Task: estimate the r2SCAN+rVV10 with HSE06 band edges result for Fm-3m KF(100) on I-42d SiO2(100).
Answer: Ev(KF) - Ev(SiO2) 0.611 eV and Ec(KF) - Ec(SiO2) 1.18 eV

Q: What does r2SCAN+rVV10 with HSE06 band edges give for OsAl2(001)/rhombohedral Al2O3(01-12)?
A: The Ev(OsAl2) - Ev(Al2O3) is 4.43 eV and the Ec(OsAl2) - Ec(Al2O3) is -2.73 eV.

Q: What does r2SCAN+rVV10 with HSE06 band edges give for Si2CN4(100)/cubic HfO2(110)?
A: The Ev(Si2CN4) - Ev(HfO2) is 0.744 eV and the Ec(Si2CN4) - Ec(HfO2) is 1.08 eV.

Task: estimate the r2SCAN+rVV10 with HSE06 band edges result for CaF2(111)/KLuS2(0001).
Answer: Ev(CaF2) - Ev(KLuS2) -6.75 eV and Ec(CaF2) - Ec(KLuS2) -0.542 eV

Task: estimate the r2SCAN+rVV10 with HSE06 band edges result for Y3Al5O12(110)/ZnTe(110).
Answer: Ev(Y3Al5O12) - Ev(ZnTe) -3.21 eV and Ec(Y3Al5O12) - Ec(ZnTe) 1.00 eV

Task: estimate the r2SCAN+rVV10 with HSE06 band edges result for CsAgO(100)/Cu2O(111).
Answer: Ev(CsAgO) - Ev(Cu2O) -0.256 eV and Ec(CsAgO) - Ec(Cu2O) 0.525 eV

Task: estimate the r2SCAN+rVV10 with HSE06 band edges result for AgInTe2(001)/monoclinic Al2O3(100).
Answer: Ev(AgInTe2) - Ev(Al2O3) 2.16 eV and Ec(AgInTe2) - Ec(Al2O3) -3.68 eV

Q: What does r2SCAN+rVV10 with HSE06 band edges give for InN(11-20)/CuInS2(101)?
A: The Ev(InN) - Ev(CuInS2) is -0.492 eV and the Ec(InN) - Ec(CuInS2) is -0.996 eV.

Q: What does r2SCAN+rVV10 with HSE06 band edges give for Tm2O2S(0001)/Ar(111) (remark: 4f levels left out)?
A: The Ev(Tm2O2S) - Ev(Ar) is 5.12 eV and the Ec(Tm2O2S) - Ec(Ar) is -1.16 eV.

Task: estimate the r2SCAN+rVV10 with HSE06 band edges result for In2Ge2O7(010)/BaMg2Bi2(0001).
Answer: Ev(In2Ge2O7) - Ev(BaMg2Bi2) -4.20 eV and Ec(In2Ge2O7) - Ec(BaMg2Bi2) -0.895 eV

Task: estimate the r2SCAN+rVV10 with HSE06 band edges result for SiSe2(010)/Sr3P4(100), coincidence cell 3.
Answer: Ev(SiSe2) - Ev(Sr3P4) -0.873 eV and Ec(SiSe2) - Ec(Sr3P4) 0.283 eV

Q: What does r2SCAN+rVV10 with HSE06 band edges give for SiO2(101) (P41212)/WSe2(0001)?
A: The Ev(SiO2) - Ev(WSe2) is -4.41 eV and the Ec(SiO2) - Ec(WSe2) is 1.73 eV.

Q: What does r2SCAN+rVV10 with HSE06 band edges give for F-43m AlP(111)B on P41212 TeO2(110), fit 2?
A: The Ev(AlP) - Ev(TeO2) is 1.58 eV and the Ec(AlP) - Ec(TeO2) is -0.281 eV.

Task: estimate the r2SCAN+rVV10 with HSE06 band edges result for MgCl2(0001)/InSe(0001) (P63/mmc).
Answer: Ev(MgCl2) - Ev(InSe) -3.25 eV and Ec(MgCl2) - Ec(InSe) 2.63 eV

Q: What does r2SCAN+rVV10 with HSE06 band edges give for InSb(110)/Rb2S5(001)?
A: The Ev(InSb) - Ev(Rb2S5) is 1.39 eV and the Ec(InSb) - Ec(Rb2S5) is -1.28 eV.

Q: What does r2SCAN+rVV10 with HSE06 band edges give for Immm RbO(001) on Fm-3m GeTe(110)?
A: The Ev(RbO) - Ev(GeTe) is -0.447 eV and the Ec(RbO) - Ec(GeTe) is 2.77 eV.

Task: estimate the r2SCAN+rVV10 with HSE06 band edges result for I-4 ZnAl2Te4(100) on P63mc ZnS(10-10) [4H polytype].
Answer: Ev(ZnAl2Te4) - Ev(ZnS) 0.199 eV and Ec(ZnAl2Te4) - Ec(ZnS) -1.05 eV

Task: estimate the r2SCAN+rVV10 with HSE06 band edges result for Fm-3m K2Pt(110) on F-43m InP(110).
Answer: Ev(K2Pt) - Ev(InP) -0.400 eV and Ec(K2Pt) - Ec(InP) 0.0427 eV

Task: estimate the r2SCAN+rVV10 with HSE06 band edges result for Zn2V2O7(021)/SrN2O6(110).
Answer: Ev(Zn2V2O7) - Ev(SrN2O6) 0.892 eV and Ec(Zn2V2O7) - Ec(SrN2O6) -1.44 eV

Q: What does r2SCAN+rVV10 with HSE06 band edges give for PbS(100)/InSe(0001) (P63/mmc), coincidence cell 2?
A: The Ev(PbS) - Ev(InSe) is 1.31 eV and the Ec(PbS) - Ec(InSe) is 0.631 eV.

Q: What does r2SCAN+rVV10 with HSE06 band edges give for Si(110)/GdTaO4(010), coincidence cell 2 (remark: 4f levels left out)?
A: The Ev(Si) - Ev(GdTaO4) is 4.29 eV and the Ec(Si) - Ec(GdTaO4) is -0.194 eV.

Q: What does r2SCAN+rVV10 with HSE06 band edges give for LuN(100)/Si(100)?
A: The Ev(LuN) - Ev(Si) is -0.897 eV and the Ec(LuN) - Ec(Si) is -0.949 eV.

Q: What does r2SCAN+rVV10 with HSE06 band edges give for Cmcm BaCu4S3(010) on Fd-3m Si(100), fit 2?
A: The Ev(BaCu4S3) - Ev(Si) is -0.0469 eV and the Ec(BaCu4S3) - Ec(Si) is -0.296 eV.

Q: What does r2SCAN+rVV10 with HSE06 band edges give for ZrGeO4(001)/rhombohedral InSe(0001)?
A: The Ev(ZrGeO4) - Ev(InSe) is -3.18 eV and the Ec(ZrGeO4) - Ec(InSe) is 1.52 eV.